Simulation summary

(130) orthorhombic Sc3Ge7 surface (Cmmm) | r²SCAN | surface formation energy 0.83 J/m²
Li2InAlTe4 (I-4) | AMSET without the carriers' screening of phonons (r2SCAN's bands fitted to HSE06's, with spin-orbit coupling) | μ_p at 600 K from AMSET 15 cm² V⁻¹ s⁻¹ | peak thermoelectric power factor (PF) for holes calculated with AMSET at 600 K 10.5 μW/(cm K²) | AMSET-predicted Seebeck coefficient α at n_h = 10¹⁹ cm⁻³ and T = 600 K 408 μV K⁻¹ | p-type zT_max at 600 K for an assumed κ_lat 0.45 | μ_h (AMSET, 600 K, second-best axis) 14 cm² V⁻¹ s⁻¹ | polar optical phonon scattering rate of holes in the pure crystal at 600 K 149.8 per ps
(100) tetragonal MnSi2O6 surface (P42/mnm) | r2SCAN+U | surface formation energy 1.34 J/m²
defect chalcopyrite CdAl2Te4 | PBEsol, with HSE06's band energies | ρ_acoustic/ρ_total for holes, to the nearest 5% 5 % | hole transport relaxation time τ_h 34 fs | c-axis hole mobility (tetragonal, trigonal or hexagonal crystal) 70 cm² V⁻¹ s⁻¹ | μ_h (best axis, full matrix elements) 94 cm² V⁻¹ s⁻¹ | magnitude of the Seebeck coefficient at a hole concentration of 10¹⁸ cm⁻³ in that model 400 μV K⁻¹ | hole density-of-states effective mass (HSE06 bands) 0.56 m_e
(100) PbCl2-type ThS2 surface | r2SCAN+rVV10 | surface formation energy 0.86 J/m²
trigonal Ca4Bi2O9 (P-3c1) | a calculation of effective masses (r2SCAN on HSE06's structure, without spin-orbit coupling) | electron DOS mass 0.51 m_e | valence-band DOS effective mass 7.22 m_e | ⟨m_h*⟩ 3.88 m_e | minimum energy separation to the next conduction band for states near the CBM 0.42 eV | electron effective mass in the lightest direction 0.53 m_e | m*_e along the heaviest axis 0.53 m_e
orthorhombic Pr3In2Sn3 (Cmcm) | r²SCAN | twice the first moment of the Eliashberg function α²F(ω) 39.5 meV² | logarithmic average phonon frequency ω_log in r2SCAN 10.7 meV
LiHoSe2 (R-3m) | r²SCAN | enthalpy of formation -1.96 eV per atom
(231) tetragonal FePd4 surface (I4/m) | r²SCAN | surface formation energy 1.71 J/m²
trigonal ZnGe(PO4)2 (P3221) | HSE06 | calculated lowest direct bandgap 6.10 eV
tetragonal SiSe2 (I-42d) | a calculation of effective masses (r2SCAN on HSE06+D3's structure, without spin-orbit coupling) | electron DOS mass 0.53 m_e | valence-band DOS effective mass 2.76 m_e | ⟨m_h*⟩ 1.01 m_e | minimum energy separation to the next conduction band for states near the CBM 0.12 eV | electron effective mass in the lightest direction 0.37 m_e | m*_e along the heaviest axis 0.53 m_e
trigonal Y3As2Te (P-3m1) | r2SCAN+rVV10 | V/N 25.9 Å^3/atom
tetragonal CdIn2GeN4 (I-42m) | HSE06 | calculated lowest direct bandgap 1.19 eV
tetragonal CoSn2 (I4/mcm) | OFR2 | net magnetization 0.00 μ_B/atom
Ag2CdSiTe4 (I-42m) | r2SCAN+rVV10 | shear modulus 14 GPa | modulus of elasticity 38 GPa
(105) anti-ThCr2Si2-type Er2BiO2 surface | r²SCAN | E_vac − E_F 3.81 eV